First-principles data

low-density amorphous InGaZnO4 (5.24 g/cm³), O atom (bonded to 3 In and 1 Zn; 3.80 Å from the defect) at an O vacancy holding one H (charge +1; as H on metal; the missing O was bonded to 2 In and 1 Zn; nearest metals In at 2.0 Å, In at 2.1 Å, Zn at 2.2 Å, Zn at 3.1 Å and Ga at 3.2 Å); LAK on r2SCAN geometries (remark: such values missed their lab check; a learned potential made the glass); ¹⁷O quadrupole coupling C_Q (eQV_zz/h) 3.65 MHz
amorphous multicomponent oxide with In, Ga and Zn cations in a mole ratio of 3:1:2, O atom (bonded to 3 In and 1 Zn; 2.16 Å from the defect) at interstitial H (charge +1; as a hydroxyl; nearest metals Zn at 2.3 Å, Zn at 2.5 Å, Zn at 2.5 Å, In at 2.6 Å and In at 2.7 Å); r²SCAN (remark: such values missed their lab check; a learned potential made the glass; the sign means little, as η is near 1); ¹⁷O quadrupole coupling C_Q (eQV_zz/h) -2.66 MHz; electric field gradient asymmetry parameter 0.96